DFT results

Task: estimate the PBEsol result for Sr2ZrNbO6 (space group P4/mmm).
Answer: electronic density of states near the Fermi level (within about 0.2 eV) 0.224 states/eV per atom

Task: estimate the PBEsol result for hexagonal TiTaSi2 (space group No. 187) (+3.38% [11-20]/[0001] shear strain).
Answer: electronic density of states near the Fermi level (within about 0.2 eV) 0.422 states/eV per atom, mean Fermi speed 6.509 10⁵ m/s, energy relative to the unstrained structure 6.718 meV atom⁻¹ and shear stress τ 4.175 GPa

Task: estimate the r2SCAN result for tetragonal NbWO5 (space group No. 107) (at p = 8 GPa).
Answer: electronic density of states near the Fermi level (within about 0.2 eV) 0.256 states/eV per atom

Q: What does PBEsol give for RuPt (space group P-6m2) (+3% biaxial strain in the (11-20) plane)?
A: The electronic density of states near the Fermi level (within about 0.2 eV) is 1.503 states/eV per atom, the mean Fermi speed is 3.456 10⁵ m/s, the energy relative to the unstrained structure is 37.52 meV atom⁻¹ and the direction-averaged in-plane stress σ_ip (positive for tension) is 14.01 GPa.

Q: What does PBE give for rhombohedral ordered In0.5Ga0.5Sb0.5As0.5 (space group No. 160)?
A: The electronic density of states near the Fermi level (within about 0.2 eV) is 0.057 states/eV per atom.

Task: estimate the rev-vdW-DF2 result for monoclinic CrPtSe4 (space group No. 10).
Answer: electronic density of states near the Fermi level (within about 0.2 eV) 0.435 states/eV per atom, spin polarization P close to the Fermi level 32.67 % and highest spin magnetic moment among all atomic sites 2.675 Bohr magnetons

Q: What does PBE give for monoclinic PtIr3 (space group No. 10)?
A: The electronic density of states near the Fermi level (within about 0.2 eV) is 1.301 states/eV per atom and the mean Fermi speed is 4.659 10⁵ m/s.

Task: estimate the optB86b-vdW result for monoclinic ordered Hf0.5Zr0.25Ti0.25N (space group No. 10).
Answer: electronic density of states near the Fermi level (within about 0.2 eV) 0.358 states/eV per atom

Q: What does vdW-DF-C09 give for trigonal GaCu (space group No. 156)?
A: The electronic density of states near the Fermi level (within about 0.2 eV) is 0.323 states/eV per atom.

Task: estimate the PBE result for monoclinic Mo2O3S3 (space group No. 12) (remark: doubtful: the average over energy may be far from the value at the Fermi level itself, and can even change the other way).
Answer: electronic density of states near the Fermi level (within about 0.2 eV) 0.344 states/eV per atom

Q: What does r2SCAN give for tetragonal Sr2RuNbO6 (space group No. 123)?
A: The electronic density of states near the Fermi level (within about 0.2 eV) is 0.178 states/eV per atom and the highest spin magnetic moment among all atomic sites is 0.941 Bohr magnetons.

Q: What does PBEsol give for monoclinic ordered ZrTa0.5Nb0.5Si2 (space group No. 10) ((100)-plane biaxial strain: -1%)?
A: The electronic density of states near the Fermi level (within about 0.2 eV) is 0.566 states/eV per atom, the energy relative to the unstrained structure is 1.159 meV atom⁻¹ and the direction-averaged in-plane stress σ_ip (positive for tension) is -1.157 GPa.

Task: estimate the TPSS result for tetragonal BaPd2PAs (space group No. 123) (under biaxial strain of +3% in the (001) plane, other dimensions fixed) (remark: doubtful).
Answer: electronic density of states near the Fermi level (within about 0.2 eV) 0.317 states/eV per atom

Q: What does revPBE give for orthorhombic TiMo (space group No. 65) (under biaxial strain of +1% in the (001) plane, other dimensions fixed)?
A: The electronic density of states near the Fermi level (within about 0.2 eV) is 1.223 states/eV per atom and the mean Fermi speed is 4.322 10⁵ m/s.

Q: What does r2SCAN give for hexagonal MoReSe4 (space group No. 187) (using the MoReS4 cell parameters) (remark: doubtful)?
A: The electronic density of states near the Fermi level (within about 0.2 eV) is 0.490 states/eV per atom.

Q: What does PBEsol give for Ti4In2CN (space group P-3m1) (-3% uniaxial strain along [11-20])?
A: The electronic density of states near the Fermi level (within about 0.2 eV) is 0.419 states/eV per atom, the energy relative to the unstrained structure is 10.93 meV atom⁻¹ and the uniaxial tensile stress (negative in compression) is -8.161 GPa.